Computed values

hexagonal YVSe<sub>2</sub>Te<sub>2</sub> in P-6m2; PET-OMat-S (machine-learned potential) (remark: not the ground state; doubtful: it includes the strain energy of another functional's geometry); heat of formation -0.71 eV per atom